Ga2AlN3 (Imm2), neutral Al vacancy, 30-atom cell / DFT-PBEsol / average displacement of first-nearest-neighbor atoms away from the defect site 0.213 Å / greatest distance moved by any host atom 0.239 Å
AsGa2N, film, in (11-20) orientation,, thickness: approx. 7 Å, indexing: ordered cell / hybrid DFT (HSE06) (remark: doubtful: this k-mesh is coarse for a metal) / E_vac − E_CBM 4.04 eV
Mo4S5Se2Te (#6) / DFT (LDA) / hole effective mass (harmonic mean over directions) 0.836 m_0 / Mo4S5Se3–Mo4S5Te3 mixing energy (Pm endmembers as reference) -0.094 meV/atom
Nb2WCrN2 (P4mm), neutral Nb-on-W antisite, 24-atom cell / DFT-PBE / average displacement of first-nearest-neighbor atoms away from the defect site 0.025 Å / greatest distance moved by any host atom 0.025 Å
TiNbC2 (R-3m), (10-10) surface, 3.6 Å film / DFT-PBE / ⟨d_NN⟩ 2.058 Å / z_max − z_min of the slab's atomic positions 2.307 Å / min. internuclear distance 2.041 Å
B20 NiSi (P213), neutral Ni vacancy, 32-atom cell, Ni-rich / rSCAN (remark: doubtful: it includes the strain energy of another functional's geometry) / formation energy 1.06 eV
α-cristobalite-like carbon dioxide(1 0 0) slab, 6.0-Å-thick slab / DFT (r2SCAN) / ionization potential (IP) 8.70 eV
CdSb2(1 0 0) slab (#33), 17.0-Å-thick slab / PET-OMAD-S (machine-learned potential) / surface formation energy 0.24 J/m²
HfWO4 (P21/c), (001) surface, 10.2 Å film / DFT-PBEsol (remark: doubtful: it includes the strain energy of another functional's geometry) / surface formation energy 0.87 J/m²
BaZrO3 (I4/mcm), neutral Ba vacancy, 30-atom cell / AM05 (remark: doubtful: the moment doesn't fit the electron count, so bands are partly filled on this k-mesh) / cell spin magnetic moment 1.743 Bohr magnetons / maximum local spin moment 0.119 Bohr magnetons
zinc selenide, film, in (110) orientation,, ≈12 Å thick, Se → Te substitution at the outermost Se sites / PBE+D3 / ionization potential (IP) 5.02 eV
AlInMgO4 (#160), Ge_Al, sublattice concentration 1/4 / DFT-PBEsol / substitution energy E_sub 4.85 eV
MoTi(1 0 0) slab (#65), 7.8-Å-thick slab / PET-MAD-S 1.6 (machine-learned potential) / surface formation energy 2.70 J/m²
germanium nitride (#220), C_N, 6.25% C doping / vdW-DF-C09 / cell spin magnetic moment 1 Bohr magnetons / maximum local spin moment 0.642 Bohr magnetons
4H-SnS2 (P63mc), sheet, 3 layers / PBE0@PBE / ionization potential (IP) 7.62 eV [experiment: SnS2 (P-3m1): ionisation energy = 6.54 eV]
zincblende indium bismuthide(1 1 0) slab, 11.9-Å-thick slab / DFT-PBEsol / calculated band gap 0.00 eV